With r²SCAN+D3(BJ), we obtain for trigonal SiH (P-3m1, no. 164) (-2% biaxial strain in the (0001) plane) an energy relative to the unstrained structure of 6.360 meV atom⁻¹ and an average of the two in-plane principal stresses (tension taken as positive) of -3.177 GPa.
Calculations on InGaP2 (P3m1) (-1.6% biaxial strain in the (0001) plane) with PET-OMat-S (machine-learned potential) yield an energy relative to the unstrained structure of 5.710 meV atom⁻¹ and an average of the two in-plane principal stresses (tension taken as positive) of -2.446 GPa.
Calculations on stranskiite (CuZn2As2O8) (+0.75% biaxial strain in the (010) plane) with MACE-MPA-0 (machine-learned potential) yield an energy relative to the unstrained structure of 0.469 meV atom⁻¹ and an average of the two in-plane principal stresses (tension taken as positive) of 0.781 GPa.
With PET-OMat-S (machine-learned potential), we obtain for tetragonal Na2CaNI (P4/mmm, no. 123) (+1.5% uniaxial strain along [100]) an energy relative to the unstrained structure of 0.700 meV atom⁻¹ and a uniaxial stress (tension positive) of 0.638 GPa.
Calculations on tetragonal Ni7Au (P4/mmm, no. 123) (-3% biaxial strain in the (001) plane) with SevenNet-l3i5 (machine-learned potential) yield an energy relative to the unstrained structure of 13.29 meV atom⁻¹ and an average of the two in-plane principal stresses (tension taken as positive) of -6.511 GPa.
Calculations on double perovskite strontium magnesium molybdate (I4/m, no. 87) (-2.4% uniaxial strain along [100]) with PET-OMat-S (machine-learned potential) yield an energy relative to the unstrained structure of 4.359 meV atom⁻¹ and a uniaxial stress (tension positive) of -4.628 GPa.
Calculations on Pr3InN (Pm-3m) (-1.6% biaxial strain in the (001) plane) with PET-OMat-S (machine-learned potential) yield an energy relative to the unstrained structure of 6.985 meV atom⁻¹ and an average of the two in-plane principal stresses (tension taken as positive) of -2.743 GPa.
With PET-OMat-S (machine-learned potential), we obtain for orthorhombic TiSi2O6 (C222, no. 21) (-1.6% uniaxial strain along [010]) an energy relative to the unstrained structure of 1.031 meV atom⁻¹ and a uniaxial stress (tension positive) of -1.256 GPa.
With MACE-MPA-0+D3(BJ) (machine-learned potential), we obtain for orthorhombic Ca3Mn2O7 (Cmcm, no. 63) (-1.2% uniaxial strain along [001]) an energy relative to the unstrained structure of 1.028 meV atom⁻¹ and a uniaxial stress (tension positive) of -2.431 GPa.
With r²SCAN, we obtain for NiPt (P-6m2) (+3.6% uniaxial strain along [0001]) (remark: doubtful) an energy relative to the unstrained structure of 14.65 meV atom⁻¹.
Calculations on monoclinic ordered AlAs0.875Sb0.125 (Pm, no. 6) (+2% biaxial strain in the (001) plane) with GFN1-xTB (tight binding) yield an energy relative to the unstrained structure of 4.870 meV atom⁻¹ and an average of the two in-plane principal stresses (tension taken as positive) of 1.691 GPa.
With PET-OMat-S (machine-learned potential), we obtain for orthorhombic Fe3NiB2 (Fmm2, no. 42) (+2% biaxial strain in the (001) plane, other dimensions held) an energy relative to the unstrained structure of 11.56 meV atom⁻¹ and an average of the two in-plane principal stresses (tension taken as positive) of 9.832 GPa.